Relaxed structures from a DFT study of the gas-phase protolysis RuH3F2 + H2 → RuH4F + HF

They can include metastable forms and fragments. Learned potentials proposed many of the starting structures.

A free molecule (1 F, 4 H and 1 Ru atoms, doublet), relaxed in ωB97X-D3(BJ):
6
pbc="F F F"
Ru -0.253 0.096 0.242
F -1.558 0.619 1.482
H 0.263 -1.299 -0.186
H -0.365 -0.228 -1.266
H 1.267 -0.147 0.4
H 0.646 0.959 -0.673
